Compound & System & Functional & Remark & Result \\
\hline
the reaction AlH(CH3)2F* → AlH(CH3)F* + CH3* on Al-terminated Al3Ta(110) & - & harmonic transition-state theory on RPBE//rev-vdW-DF2 & - & lg(k$_{fwd}$/s⁻¹) at 200 °C -1.1; lg(k$_{fwd}$/s⁻¹) at 300 °C 1.1; lg(k$_{fwd}$/s⁻¹) at 400 °C 2.6; 300 °C reverse rate constant per site at unit coverages, log10(k/s⁻¹) 1.0 \\
the reaction Ni(Me-amd)2* + H* → Ni(Me-amd)* + HMe-amd* on Ni/Si-terminated NiSi(111) & HMe-amd: N,N'-dimethylacetamidine, Me-amd: N,N'-dimethylacetamidinate & harmonic transition-state theory on rev-vdW-DF2 & this method missed its lab check on barriers & log10 of the forward rate constant in site⁻¹ s⁻¹ at 200 °C and unit coverages -3.1; log10 of the forward rate constant in site⁻¹ s⁻¹ at 300 °C and unit coverages -0.1; log10 of the forward rate constant in site⁻¹ s⁻¹ at 400 °C and unit coverages 2.0; 300 °C reverse rate constant per site at unit coverages, log10(k/s⁻¹) -7.2 \\
SiI$_{2}$N(C(CH$_{3}$)(NCH$_{3}$))(CH$_{3}$)* → Me-amd* + SiI$_{2}$* on Ni-terminated δ-Ni$_{2}$Si(100) (b < a < c) & Me-amd: N,N'-dimethylacetamidinate & harmonic transition-state theory on r2SCAN+rVV10//rev-vdW-DF2 & the same calculation in rev-vdW-DF2 missed its lab check on barriers; the barrier may be too low, as DFT didn't follow the whole path & lg(k$_{fwd}$/s⁻¹) at 200 °C 10.5; lg(k$_{fwd}$/s⁻¹) at 300 °C 11.0; lg(k$_{fwd}$/s⁻¹) at 400 °C 11.3 \\
the reaction TiBr4* + AlCl3* → AlBrCl3* + TiBr3* on Al-terminated γ-TiAl(110) & - & harmonic transition-state theory on rev-vdW-DF2 & this method missed its lab check on barriers; close to its periodic image, so may depend on the cell's size; further bonds break past the saddle & log10 of the forward rate constant in site⁻¹ s⁻¹ at 200 °C and unit coverages 3.1; log10 of the forward rate constant in site⁻¹ s⁻¹ at 300 °C and unit coverages 4.7; log10 of the forward rate constant in site⁻¹ s⁻¹ at 400 °C and unit coverages 5.8; 300 °C reverse rate constant per site at unit coverages, log10(k/s⁻¹) 9.5 \\
formation of Al(CH$_{3}$CH(CH$_{2}$)CH$_{3}$)2* and I* from Al(CH$_{3}$CH(CH$_{2}$)CH$_{3}$)2I* on the Al-terminated (001) facet of θ-phase CuAl$_{2}$ & - & harmonic transition-state theory on rev-vdW-DF2 & this method missed its lab check on barriers & lg(k$_{fwd}$/s⁻¹) at 200 °C 11.2; lg(k$_{fwd}$/s⁻¹) at 300 °C 11.5; lg(k$_{fwd}$/s⁻¹) at 400 °C 11.7; 300 °C reverse rate constant per site at unit coverages, log10(k/s⁻¹) 12.5; log10 γ at 300 °C, γ = reaction probability per gas-surface collision 0.0 \\
C$_{2}$H$_{5}$* → CH$_{3}$CH* + H* on the Si-terminated tetragonal WSi$_{2}$(112) surface & - & harmonic transition-state theory on r2SCAN+rVV10//rev-vdW-DF2 & the same calculation in rev-vdW-DF2 missed its lab check on barriers; the barrier may be too low, as DFT didn't follow the whole path & lg(k$_{fwd}$/s⁻¹) at 200 °C -2.6; lg(k$_{fwd}$/s⁻¹) at 300 °C 0.0; lg(k$_{fwd}$/s⁻¹) at 400 °C 1.9 \\
reaction Sc(acac)3* → Sc(CH3C(O)CHC(CH2)O)(acac)2* + H* on Al/Sc-terminated Al3Sc(111) & acac: acetylacetonate & harmonic transition-state theory on optB88-vdW//rev-vdW-DF2 & the same calculation in rev-vdW-DF2 missed its lab check on barriers & lg(k$_{fwd}$/s⁻¹) at 200 °C 5.8; lg(k$_{fwd}$/s⁻¹) at 300 °C 6.8; lg(k$_{fwd}$/s⁻¹) at 400 °C 7.6; 300 °C reverse rate constant per site at unit coverages, log10(k/s⁻¹) 5.1; log10 γ at 300 °C, γ = reaction probability per gas-surface collision 0.0 \\
CH$_{2}$NCH$_{2}$(ads) → CH$_{2}$NCH(ads) + H(ads) on tetragonal MoSi$_{2}$(110) (Mo/Si termination) & - & harmonic transition-state theory on r2SCAN+rVV10//rev-vdW-DF2 & the same calculation in rev-vdW-DF2 missed its lab check on barriers & lg(k$_{fwd}$/s⁻¹) at 200 °C 7.6; lg(k$_{fwd}$/s⁻¹) at 300 °C 8.6; lg(k$_{fwd}$/s⁻¹) at 400 °C 9.3; 300 °C reverse rate constant per site at unit coverages, log10(k/s⁻¹) 8.8 \\
CHOH(a) → HCO(a) + H(a) on the Cu(111) facet & - & harmonic transition-state theory on rev-vdW-DF2 & this method missed its lab check on barriers & lg(k$_{fwd}$/s⁻¹) at 200 °C 7.8; lg(k$_{fwd}$/s⁻¹) at 300 °C 8.7; lg(k$_{fwd}$/s⁻¹) at 400 °C 9.4; 300 °C reverse rate constant per site at unit coverages, log10(k/s⁻¹) 6.0 \\
the reaction SiHBr3* → SiBr3* + H* on Si-terminated Mo3Si(110) & - & harmonic transition-state theory on r2SCAN+rVV10//rev-vdW-DF2 & the same calculation in rev-vdW-DF2 missed its lab check on barriers; the barrier may be too low, as DFT didn't follow the whole path; it probably has a faster way to split & lg(k$_{fwd}$/s⁻¹) at 200 °C 8.0; lg(k$_{fwd}$/s⁻¹) at 300 °C 8.8; lg(k$_{fwd}$/s⁻¹) at 400 °C 9.4; 300 °C reverse rate constant per site at unit coverages, log10(k/s⁻¹) -0.7; log10 γ at 300 °C, γ = reaction probability per gas-surface collision -2.7 \\
the reaction acac* + CH3CH2OH* → Hacac* + CH3CH2O* on Mo(110) & Hacac: acetylacetone (enol), acac: acetylacetonate & harmonic transition-state theory on rev-vdW-DF2 & this method missed its lab check on barriers; a lower minimum lies just before the saddle & log10 of the forward rate constant in site⁻¹ s⁻¹ at 200 °C and unit coverages 11.6; log10 of the forward rate constant in site⁻¹ s⁻¹ at 300 °C and unit coverages 11.7; log10 of the forward rate constant in site⁻¹ s⁻¹ at 400 °C and unit coverages 11.7 \\
the reaction CH2CHO* + O* → CHCHO* + OH* on W(110) & - & harmonic transition-state theory on RPBE//rev-vdW-DF2 & - & log10 of the forward rate constant in site⁻¹ s⁻¹ at 200 °C and unit coverages -1.2; log10 of the forward rate constant in site⁻¹ s⁻¹ at 300 °C and unit coverages 1.2; log10 of the forward rate constant in site⁻¹ s⁻¹ at 400 °C and unit coverages 3.0; 300 °C reverse rate constant per site at unit coverages, log10(k/s⁻¹) 7.7 \\